Calculated properties

DFT (r2SCAN) gives Tl2SnF6 (P-3m1) a net spin moment of 0.0 μ_B/atom.

r2SCAN+rVV10 gives NbP (Fm-3m) a net spin moment of 0.0 μ_B/atom.

DFT (r2SCAN) gives LaCuO3 (Pnma) a net spin moment of 0.4 μ_B/atom.

DFT (r2SCAN) gives Ba3AgS3Cl (R3m) a net spin moment of 0.0 μ_B/atom.